Calculated properties

orthorhombic Sn₃O₄ (tritin tetroxide) in No. 55, (100) face, 7.3 Å film by DFT (r2SCAN) → E_vac − E_CBM 4.23 eV
(001) tetragonal Ag₂Cl₃Na surface in No. 139, 16.4 Å film by HISS → E_vac − E_CBM 3.44 eV